Calculated properties

When the reaction CH3* → CH2* + H* (decomposition of an adsorbed fragment; the group's H moves to a surface As atom that is bonded to its site, and its C atom bonds to a surface In atom that is two bonds from its site) at two bonded surface atoms (In-CH3 and As-H) on otherwise clean InAs(110) (1.57 nm² cell) is calculated with RPBE//r2SCAN+rVV10 (remark: not checked against measurements), the net energy change on reaction, ΔE is 1.89 eV.

When the intermediate in the aqueous cleavage of the Si-H bond of Si(SiH3)3-H (a cluster model of silicon) by water (4 further explicit waters, in pure water, associative path; at this point: adduct) is calculated with B3LYP-D4/C-PCM, the d(Si–H) for the bond to the leaving group is 1.497 Å, the d(Si–O) of the new bond is 1.881 Å and the angle θ between the newly formed bond and the bond to the leaving group (LG) is 90 deg.

We ran LAK on r2SCAN geometries on cubic BN (F-43m) with C on 3.12% of the N sites (2.7×10²¹ cm⁻³) (periodic array of neutral dopants, at the undoped r2SCAN lattice, site symmetry -43m, no spin-orbit coupling) (remark: not checked against measurements; another form is close in energy, and other methods may prefer it) and found that its depth of the Fermi level below the VBM is 0.264 eV and its height of the conduction-band minimum (CBM) above the Fermi energy is 5.537 eV.

We ran HSE06 on a Si vacancy defect in tetragonal O<sub>4</sub>SiZr [I4<sub>1</sub>/amd, #141] (charge 0, spin 1, about C1 symmetry, nucleus: Si with 4 O at 1.62 to 1.64 Å, 3.07 Å from the atom with the most spin) (remark: a lower, rearranged state exists; the state is in doubt; the isotropic part lacks core polarization) and found that its Si-29 contact hyperfine constant is 0.47 MHz and its ²⁹Si anisotropic hyperfine parameter b (with A∥ = a + 2b) is -0.41 MHz.

We ran transition-state theory on rev-vdW-DF2//r2SCAN+rVV10 on the reaction PCl3(g) → PCl2* + Cl* (dissociative adsorption; PCl2 goes to the Si adatom and Cl to the Si rest atom) at an adatom and the nearest rest atom (bare Si and bare Si) on adatom-reconstructed clean Si(111)-2×2 (in-plane supercell area 1.54 nm²) (remark: r2SCAN+rVV10 missed its lab check on barriers) and found that its log10 of the reaction rate per free site in s⁻¹ from the gas at 1 Torr and 400 °C is 2.3, its log10 of the reaction rate per free site in s⁻¹ from the gas at 1 Torr and 600 °C is 2.1, its log10 of the reaction rate per free site in s⁻¹ from the gas at 1 Torr and 800 °C is 2.0, its log10 of the reaction rate per free site in s⁻¹ from the gas at 1 Torr and 1000 °C is 1.9, its log k (base 10, s⁻¹) referenced to the adsorbed state, T = 400 °C is 9.2 and its log k (base 10, s⁻¹) referenced to the adsorbed state, T = 600 °C is 9.8.

When substitutional Mo on the Ta site 0.9 Å below the N-terminated ε-TaN(10-11) surface is calculated with r2SCAN+rVV10 on rescaled rev-vdW-DF2 geometries (remark: the same calculation in rev-vdW-DF2 missed its lab check on pure metals), the formation energy of substitutional Mo on the Ta site (referenced to the elemental solids) is 1.37 eV and the seg. energy (ref. like site at depth 3.3 Å, negative favors this site) is 0.03 eV.

We ran RPBE ΔSCF on r2SCAN+rVV10 geometries on a Si atom (in Cl2Si; bonded to 2 Cl, and to 2 Pt of the surface) of reacted SiH2Cl2 (split into Cl2Si (on Pt) and 2 × H (on Pt)) on bare Pt(111) (coverage 0.94 per nm²) (remark: its lab check passed, but had no case like this; other products may be lower) and found that its Si 2p3/2 BE (vs. E<sub>F</sub>, one-point calibration to experiment) is 100.76 eV.

When gaseous CHFI (name: fluoroiodomethyl radical) is calculated with G0W0@ωB97X-D3(BJ)//ωB97X-D3(BJ) (remark: not checked against measurements), the binding energy of the occupied level numbered 13 from the HOMO, degenerate sets counted once is 23.4 eV, the binding energy of the occupied level numbered 14 from the HOMO, degenerate sets counted once is 23.9 eV and the binding energy of the occupied level numbered 15 from the HOMO, degenerate sets counted once is 38.7 eV.